Simulation summary

PdLi in R-3m by SevenNet-l3i5 (machine-learned potential) => Debye temperature from elastic wave velocities 287.8 K
rock-salt AlP in Fm-3m by GFN1-xTB (tight binding) => Debye temperature from elastic wave velocities 480.5 K [expt.: AlP (F-43m): Debye temperature = 687 K (300 K)]